formula, functional, remark, electron barrier [eV], hole barrier [eV]
TaRu/ZnO(0001) stack, r²SCAN with HSE06 band edges, this method failed its lab check, -0.60, 3.10
P63/mmc ZrNi3(0001) on R-3c LaAlO3(0001), r²SCAN+rVV10 with HSE06 band edges, this method failed a lab check: a barrier's change between two metals on one substrate, 0.63, 4.62
Ti3Pt5/ZnO(10-10) stack, r²SCAN with HSE06 band edges, this method failed its lab check, -0.18, 2.67
Pm-3m AuZn(110) on I-42d AgInTe2(110), r²SCAN+rVV10 with HSE06 band edges, this method failed a lab check: a barrier's change between two metals on one substrate, 0.17, 0.63